Task: estimate the DFT (PBEsol) result for Sc2InYN4 (scandium indium yttrium nitride) (C2/m).
Answer: formation enthalpy -1.43 eV atom⁻¹

Q: What does DFT-LDA give for monoclinic CaGe2O5 (remark: doubtful: it includes the strain energy of another functional's geometry)?
A: The formation enthalpy is -2.42 eV atom⁻¹.